Calculated properties

Ba2AuAs (space group #160) by HSE06 (remark: doubtful: it includes the strain energy of another functional's geometry) → relative energy vs. the Fm-3m polymorph 44.18 meV per atom
Ba2AuP (space group #166) by r2SCAN → relative energy vs. the Fm-3m polymorph 9.16 meV per atom
zirconium monogermanide (space group #216) by HSE06 (remark: doubtful: it includes the strain energy of another functional's geometry) → relative energy vs. the Fm-3m polymorph 1060 meV per atom
IrSn2 (space group #136) by PET-OMat-S (machine-learned potential) → relative energy vs. the Fm-3m polymorph 80.45 meV per atom
MgScAu2 (space group #123) by HSE06 (remark: doubtful: it includes the strain energy of another functional's geometry) → relative energy vs. the Fm-3m polymorph 23.40 meV per atom
SrHfF6 (space group #166) by PET-MAD-S 1.6+D3(BJ) (machine-learned potential) → relative energy vs. the Fm-3m polymorph 10.81 meV per atom
Mg2AuAg (space group #119) by HSE06 (remark: doubtful: it includes the strain energy of another functional's geometry) → relative energy vs. the Fm-3m polymorph 47.18 meV per atom
anticotunnite magnesium germanide by LDA (remark: doubtful: it includes the strain energy of another functional's geometry) → relative energy vs. the Fm-3m polymorph 54.17 meV per atom
Au2Si (space group #63) by optB88-vdW (remark: doubtful: it includes the strain energy of another functional's geometry) → relative energy vs. the Fm-3m polymorph 32.71 meV per atom
MgNi2In (space group P4/mmm) by HSE03 (remark: doubtful: it includes the strain energy of another functional's geometry) → relative energy vs. the Fm-3m polymorph 17.96 meV per atom
PtNiAl2 (space group #123) by HSE06 (remark: doubtful: it includes the strain energy of another functional's geometry) → relative energy vs. the Fm-3m polymorph 26.76 meV per atom
Sr2AuSb (space group #123) by r²SCAN+D3(BJ) (remark: doubtful: it includes the strain energy of another functional's geometry) → relative energy vs. the Fm-3m polymorph 90.77 meV per atom
lithium oxide (space group #136), starting from orthorhombic Pnnm by RPA@r²SCAN (remark: doubtful: it includes the strain energy of another functional's geometry) → relative energy vs. the Fm-3m polymorph 71.18 meV per atom
Rb2O (space group R-3m) by HSE06 (remark: doubtful: it includes the strain energy of another functional's geometry) → relative energy vs. the Fm-3m polymorph 19.08 meV per atom